DFT results

- demartinite (K₂SiF₆): r2SCAN meta-GGA (remark: signs depend on the cell's orientation) piezoelectric strain coefficient (d15) 0.5 pC/N, piezoelectric strain coefficient (d31) 1.3 pC/N, piezoelectric strain coefficient (d33) -0.6 pC/N
- vanadium tungsten oxide (V₂WO₈) (space group Cm, monoclinic): r2SCAN meta-GGA (remark: signs depend on the cell's orientation) piezoelectric strain coefficient (d31) 4.3 pC/N, piezoelectric strain coefficient (d32) 3.9 pC/N, piezoelectric strain coefficient (d33) -24.1 pC/N, piezoelectric strain coefficient (d35) -1.5 pC/N
- TiRhSn intermetallic (space group Cm, monoclinic): r2SCAN meta-GGA (remark: signs depend on the cell's orientation) piezoelectric strain coefficient (d31) 2.6 pC/N, piezoelectric strain coefficient (d32) 3.6 pC/N, piezoelectric strain coefficient (d33) -4.2 pC/N, piezoelectric strain coefficient (d35) -4.1 pC/N
- SrSi₇P₁₀ (space group P1, triclinic): r2SCAN meta-GGA (remark: signs depend on the cell's orientation) piezoelectric strain coefficient (d31) 0.4 pC/N, piezoelectric strain coefficient (d32) 3.6 pC/N, piezoelectric strain coefficient (d33) -4.9 pC/N, piezoelectric strain coefficient (d34) -1.2 pC/N, piezoelectric strain coefficient (d35) -1.6 pC/N, piezoelectric strain coefficient (d36) -6.8 pC/N
- Al8SbAs7 (space group F-43m): r2SCAN meta-GGA (remark: signs depend on the cell's orientation) piezoelectric strain coefficient (d14) 1.6 pC/N
- magnesium tantalum niobium oxide (MgTaNbO₆) (space group P2₁2₁2, orthorhombic): r2SCAN meta-GGA (remark: signs depend on the cell's orientation) piezoelectric strain coefficient (d14) -0.5 pC/N, piezoelectric strain coefficient (d25) 0.1 pC/N, piezoelectric strain coefficient (d36) 0.3 pC/N
- rhombohedral BaTiO3 (space group R3m): r2SCAN meta-GGA (remark: signs depend on the cell's orientation) piezoelectric strain coefficient (d15) -288 pC/N, piezoelectric strain coefficient (d22) 81.1 pC/N, piezoelectric strain coefficient (d31) -5.4 pC/N, piezoelectric strain coefficient (d33) -12.9 pC/N [experiment: piezoelectric coefficient d33 400 pC/N (rhombohedral, single crystal, approximate, engineered-domain crystal poled along [001]c, below room temperature, strain versus E-field slope)]
- IrSiS (space group P21): r2SCAN meta-GGA (remark: signs depend on the cell's orientation) piezoelectric strain coefficient (d34) -1.3 pC/N, piezoelectric strain coefficient (d36) 0.0 pC/N
- Zn3InAlO6 (space group R3m): r2SCAN meta-GGA (remark: signs depend on the cell's orientation) piezoelectric strain coefficient (d15) -2.6 pC/N, piezoelectric strain coefficient (d22) 1.1 pC/N, piezoelectric strain coefficient (d31) -0.8 pC/N, piezoelectric strain coefficient (d33) 1.8 pC/N
- ZnIn₂Te₂Se₂ (space group C2, monoclinic): r²SCAN+rVV10 and r²SCAN (remark: signs depend on the cell's orientation) piezoelectric strain coefficient (d14) 1.0 pC/N, piezoelectric strain coefficient (d16) 9.1 pC/N, piezoelectric strain coefficient (d21) 2.4 pC/N, piezoelectric strain coefficient (d22) 1.3 pC/N, piezoelectric strain coefficient (d23) -4.4 pC/N, piezoelectric strain coefficient (d25) 3.6 pC/N
- lanthanum vanadium oxide (La₅V₂O₁₂) (space group C2, monoclinic): PBEsol+U (remark: signs depend on the cell's orientation) piezoelectric strain coefficient (d34) 16.9 pC/N, piezoelectric strain coefficient (d36) -4.7 pC/N
- zinc vanadium oxide (Zn₄V₂O₉) (space group P2₁, monoclinic): r2SCAN meta-GGA (remark: signs depend on the cell's orientation) piezoelectric strain coefficient (d14) -1.6 pC/N, piezoelectric strain coefficient (d16) 5.3 pC/N, piezoelectric strain coefficient (d21) 1.3 pC/N, piezoelectric strain coefficient (d22) 2.5 pC/N, piezoelectric strain coefficient (d23) -0.5 pC/N, piezoelectric strain coefficient (d25) -12.6 pC/N
- strontium lanthanum aluminum oxide (SrLaAlO₄) (space group I4mm, tetragonal): r2SCAN meta-GGA (remark: signs depend on the cell's orientation) piezoelectric strain coefficient (d15) 3.8 pC/N, piezoelectric strain coefficient (d31) 3.3 pC/N, piezoelectric strain coefficient (d33) -8.8 pC/N
- Hg3Se2Cl2 (space group I213): r²SCAN+rVV10 and r²SCAN (remark: signs depend on the cell's orientation) piezoelectric strain coefficient (d14) -20.6 pC/N
- cation-ordered wurtzite Zn₃WN₄: r2SCAN meta-GGA (remark: signs depend on the cell's orientation) piezoelectric strain coefficient (d15) 2.2 pC/N, piezoelectric strain coefficient (d24) 4.6 pC/N, piezoelectric strain coefficient (d31) 2.1 pC/N, piezoelectric strain coefficient (d32) 1.6 pC/N, piezoelectric strain coefficient (d33) -3.7 pC/N
- ZnMn2SnO6 (space group R3): r²SCAN+U and HSE06 (remark: signs depend on the cell's orientation) piezoelectric strain coefficient (d11) 3.3 pC/N, piezoelectric strain coefficient (d14) -5.6 pC/N, piezoelectric strain coefficient (d15) 1.5 pC/N, piezoelectric strain coefficient (d22) -1.0 pC/N, piezoelectric strain coefficient (d31) -0.3 pC/N, piezoelectric strain coefficient (d33) 0.8 pC/N